Simulation summary

At the WC level, PtAlMo$_6$ (space group Pm$\bar{3}$, #200) shows a DOS near E$_F$ (about ±0.2 eV) of 0.604 states/eV per atom. According to MACE-MPA-0 (machine-learned potential), Hf$_2$CN (space group R$\bar{3}$m, #166) ((0001) biaxial strain, ε$_∥$ = +1%, ε$_⊥$ = 0) has an energy difference ΔE with respect to the unstrained lattice of 5.017 meV per atom and a mean in-plane normal stress in the tension-positive convention of 6.492 GPa. At the DFT (PBEsol) level, In$_2$Ag$_2$AuNi (space group P3m1, #156) shows an atomic volume of 17 A^3/atom. At the PET-MAD-S 1.6 (machine-learned potential) level, ZnSnSeTe (space group P4/mmm, #123) shows a lowest zone-centre optic mode frequency (negative when imaginary) of -102.6 cm^-1.